Simulation summary

## bare Ru(0001) substrate, ordered monolayer of the phosphonic acid C6H7O3P (R-PO(OH)2 → RPO3* + H2, R = phenyl), 3.97 molecules per nm², 2 per cell
optB88-vdW on rev-vdW-DF2 geometries results
remark: this kind of calculation missed its lab check; such changes were mostly too negative; noisy by about 0.05 eV
work function shift ΔΦ on coating: -1.27 eV

## m-HfO2 (001) slab in vacuum (P21/c, 6 cation layers), with 3 H2O taken up on each face per 26 Å² cell
LDA on r²SCAN+rVV10 geometries results
remark: not checked against measurements
E − E_ref (ref.: bulk monoclinic P21/c with isolated H2O at 0 K): -291.3 meV per cation

## gaseous Ga(OAc)⁺, doublet, cation of: (acetato)gallium
ωB97X-D3(BJ) results
Hirshfeld charge of the gallium atom: 0.91 e
Hirshfeld charge on the acetato ligand: 0.09 e
unpaired spin population on gallium from Hirshfeld analysis: 0.76
Hirshfeld spin population on the acetato ligand: 0.24

## low-cristobalite SiO2(101) (single-silanol coverage: 4.9 nm⁻²), band of the O-H stretch of hydrogen-bonded OH bonded to Si (the highest in wavenumber of 3 such; one mode per cell) at the reacting site after the step O-H* + Si(nPr)(OMe)3 → O-Si(nPr)(OMe)2* + MeOH, 1.6 nm² cell
GGA-PBEsol results
remark: the product may have lower forms
mean bond length ⟨r⟩ of the stretching bonds: 0.991 Å

## monoclinic HfO2, space group P21/c, doped with dysprosium (18.8% of cation sites) and containing 4.69% compensating oxygen vacancies, stress-free, one quasi-random Hf26Dy6O61 cell
r²SCAN results
remark: not checked against measurements; the polar phase is strongly distorted
total energy difference with respect to the polar Pca2_1 polymorph: -17.1 meV per formula unit

## CsCl-type BeTi, r2SCAN structure
HSE06 + Boltzmann transport with a constant relaxation time results
remark: the same calculation in r2SCAN missed its lab check on Hall coefficients for a constant mean free path; it may really have a gap in this method
initial slope dρ_H/dB of the ordinary Hall resistivity at 295 K (negative if electron-like): 14.7 ×10⁻¹⁰ m³/C

## gaseous RuFCl2⁺, triplet, cation of: dichlorofluororuthenium
r²SCAN-D4//ωB97X-D3(BJ) results
remark: a ground state's spin is unsure
quintet-state electronic energy with respect to the triplet state: 0.04 eV

## AsIn, sulfur incorporated on the arsenic sublattice, charge +1
r²SCAN results
off-centre shift of sulfur relative to the lattice site: 0.00 Å

## a-Si:H with C_H = 10 at.% (simulation cell: H12Si108), reaction Si-H + H2 → Si-H + H2 of one molecule with one Si-H bond, at one 1.49 Å bond picked for a low transition state, with the attacked Si bonded to 2 H and 2 Si, and the leaving H to 1 Si
r²SCAN+rVV10 results
remark: a learned potential made the glass; other bonds change too; some cells of the glass have a lower form; the highest of 2 saddles; rough, as the saddle's unstable mode wasn't resolved; a higher saddle may lie on the way
transition-state ΔZPE with respect to the free molecule and the bare glass: 0.09 eV

## reaction Si2* → 2 Si* on Si-terminated PtSi(011) (axes b < a < c)
RPBE//rev-vdW-DF2 results
activation barrier relative to the adsorbed reactant: 0.52 eV

## unsupported 12-cation-layer slab model of the (10-10) surface of α-Al2O3 (corundum, R-3c), indexed on a 4.8 × 4.8 × 13.0 Å cell, with 2 H2O taken up on each face per 62 Å² cell
r²SCAN on r²SCAN+rVV10 geometries results
remark: the same calculation in r2SCAN+rVV10 missed its lab check
γ_surf (mean of both faces, relative to the crystal and free H2O at 0 K): 1.28 J/m^2
total-energy change on adsorption per H2O added to the pristine slab (negative if stabilizing): -2.151 eV

## threefold-coordinated N with a dangling bond (bonded to three Ga) near the Si3N4/GaN(1-100) interface, 1.0 Å into the GaN from interface 2, total charge 0, reaction: N• + H2 → N-H + H
HSE results
remark: one path at one site in one model; a doubtful saddle; no saddle lies above both ends; more than one step, with one saddle converged; not checked against measurements
relative energy of the transition state (zero: separated neutral dangling bond and H2 gas molecule): 1.06 eV